Calculated properties

When Mg incorporated on the Ti sublattice next to an O vacancy defect (Mg_Ti–v_O) in rutile titanium dioxide [P4_2/mnm, no. 136] (charge -1, spin 1/2, about C1 symmetry, nucleus: O with 3 Ti at 1.88 to 2.05 Å, 2.05 Å from the atom with the most spin, mean of 2 alike) is calculated with HSE06, the ¹⁷O A_iso is 5.20 MHz, the anisotropic ¹⁷O hyperfine coupling constant b (A∥ = a + 2b) is -2.31 MHz, the ¹⁷O quadrupolar coupling constant CQ is 1.37 MHz, the EFG asymmetry parameter η is 0.83, the N↑ − N↓ in the atom's Voronoi cell is 0.015 electrons and the s contribution to the site's PAW-sphere spin magnetisation is -0.001 electrons.
When C incorporated on the O sublattice next to F incorporated on the O sublattice (C_O–F_O) in alpha-aluminum oxide [R-3c, no. 167] (charge 0, spin 1/2, about C1 symmetry, nucleus: O with 4 Al at 1.88 to 1.98 Å, 2.66 Å from the atom with the most spin) is calculated with r2SCAN on HSE06 geometries (remark: in a test radical the isotropic part was over 25% off the all-electron value), the ¹⁷O A_iso is -36.9 MHz and the anisotropic ¹⁷O hyperfine coupling constant b (A∥ = a + 2b) is -6.82 MHz.
We ran PBEsol on HSE06 geometries on Ge incorporated on the Y sublattice next to Ge incorporated on the Y sublattice (Ge_Y–Ge_Y) in C-type yttria (charge -1, spin 1/2, on the Y site with 6 O at a mean 2.28 Å and the Y site with 6 O at a mean 2.28 Å, about C1 symmetry, nucleus: O with 1 Ge at 1.87 Å and 3 Y at 2.36 to 2.45 Å, 1.87 Å from the atom with the most spin) (remark: this charge is never the stable one) and found that its ¹⁷O A_iso is -69.5 MHz, its anisotropic ¹⁷O hyperfine coupling constant b (A∥ = a + 2b) is -16.3 MHz, its ¹⁷O quadrupolar coupling constant CQ is -4.19 MHz and its N↑ − N↓ in the atom's Voronoi cell is 0.108 electrons.
We ran PBEsol on HSE06 geometries on Pd incorporated on the Hf sublattice (Pd_Hf) in monoclinic hafnia (charge -3, spin 1/2, about C1 symmetry, nucleus: O with 3 Hf at 2.05 to 2.17 Å and 1 Pd at 2.12 Å, 2.12 Å from the atom with the most spin) and found that its ¹⁷O A_iso is -31.8 MHz, its anisotropic ¹⁷O hyperfine coupling constant b (A∥ = a + 2b) is -6.75 MHz, its ¹⁷O quadrupolar coupling constant CQ is -1.30 MHz and its N↑ − N↓ in the atom's Voronoi cell is 0.044 electrons.
When F on O's site next to Ti on Hf's site in HfZrO4 [Pc] (polar orthorhombic phase, Hf and Zr in alternate (001) planes, charge 0, spin 1/2, on the O site with 2 Hf and 1 Zr at a mean 2.11 Å, about C1 symmetry, nucleus: O with 1 Hf at 2.02 Å, 1 Zr at 2.11 Å and 1 Ti at 2.12 Å, 2.12 Å from the atom with the most spin) is calculated with HSE06, the ¹⁷O A_iso is 2.48 MHz, the anisotropic ¹⁷O hyperfine coupling constant b (A∥ = a + 2b) is -2.04 MHz, the ¹⁷O quadrupolar coupling constant CQ is 1.76 MHz, the EFG asymmetry parameter η is 0.47, the N↑ − N↓ in the atom's Voronoi cell is 0.016 electrons and the p-projected spin magnetization within the atom's PAW sphere is 0.002 electrons.
When Mn incorporated on the Ga sublattice (Mn_Ga) in monoclinic gallium(III) oxide (charge -1, spin 5/2, on the Ga site with 6 O at a mean 2.00 Å, about Cs symmetry, nucleus: O with 2 Ga at 1.80 Å and 1 Mn at 2.06 Å, 2.06 Å from the atom with the most spin) is calculated with HSE06, the ¹⁷O A_iso is -10.6 MHz, the anisotropic ¹⁷O hyperfine coupling constant b (A∥ = a + 2b) is -0.86 MHz, the ¹⁷O quadrupolar coupling constant CQ is 5.75 MHz, the EFG asymmetry parameter η is 0.56, the N↑ − N↓ in the atom's Voronoi cell is 0.056 electrons and the s contribution to the site's PAW-sphere spin magnetisation is 0.005 electrons.
When Cl incorporated on the O sublattice next to an O interstitial (Cl_O–O_i) in m-zirconium dioxide (charge -2, spin 1/2, on the O site with 3 Zr at a mean 2.09 Å, about C1 symmetry, nucleus: O with 4 Zr at 2.12 to 2.28 Å, 2.12 Å from the atom with the most spin) is calculated with HSE06, the ¹⁷O A_iso is 1.17 MHz, the anisotropic ¹⁷O hyperfine coupling constant b (A∥ = a + 2b) is -6.26 MHz, the ¹⁷O quadrupolar coupling constant CQ is -0.42 MHz, the EFG asymmetry parameter η is 0.58, the N↑ − N↓ in the atom's Voronoi cell is 0.065 electrons and the p-projected spin magnetization within the atom's PAW sphere is 0.015 electrons.
We ran DD-PBE0 on HSE06 geometries on F incorporated on the O sublattice next to an O vacancy defect (F_O–v_O) in hafnon (hafnium silicate) (charge -2, spin 1/2, about Cs symmetry, nucleus: O with 1 Si at 1.62 Å and 2 Hf at 2.11 to 2.25 Å, 3.91 Å from the atom with the most spin, mean of 2 alike) and found that its ¹⁷O A_iso is -10.4 MHz, its anisotropic ¹⁷O hyperfine coupling constant b (A∥ = a + 2b) is -1.45 MHz and its N↑ − N↓ in the atom's Voronoi cell is 0.022 electrons.
When Os incorporated on the Mg sublattice (Os_Mg) in rock-salt magnesium oxide (charge +2, spin 1, about D4h symmetry, nucleus: O with 1 Os at 1.98 Å and 5 Mg at 2.17 to 2.30 Å, 1.98 Å from the atom with the most spin, mean of 2 alike) is calculated with DD-PBE0 on HSE06 geometries, the ¹⁷O A_iso is -5.65 MHz, the anisotropic ¹⁷O hyperfine coupling constant b (A∥ = a + 2b) is 6.25 MHz, the ¹⁷O quadrupolar coupling constant CQ is -3.49 MHz and the N↑ − N↓ in the atom's Voronoi cell is 0.140 electrons.
We ran HSE06 on Tc incorporated on the Si sublattice (Tc_Si) in α-quartz silica (charge -1, spin 2, about C2 symmetry, nucleus: O with 2 Si at 1.61 to 1.63 Å, 4.24 Å from the atom with the most spin, mean of 2 alike) and found that its ¹⁷O A_iso is -0.63 MHz, its anisotropic ¹⁷O hyperfine coupling constant b (A∥ = a + 2b) is -0.32 MHz, its ¹⁷O quadrupolar coupling constant CQ is -4.74 MHz, its EFG asymmetry parameter η is 0.36, its N↑ − N↓ in the atom's Voronoi cell is 0.005 electrons and its p-projected spin magnetization within the atom's PAW sphere is 0.004 electrons.
We ran r2SCAN on HSE06 geometries on a H interstitial defect next to a H interstitial defect (H_i–H_i) in hexagonal germania (charge +1, spin 1/2, about C1 symmetry, nucleus: O with 2 Ge at 1.75 to 1.79 Å, 1.79 Å from the atom with the most spin) (remark: this charge is never the stable one; in a test radical the isotropic part was over 25% off the all-electron value) and found that its ¹⁷O A_iso is -68.1 MHz and its anisotropic ¹⁷O hyperfine coupling constant b (A∥ = a + 2b) is -33.0 MHz.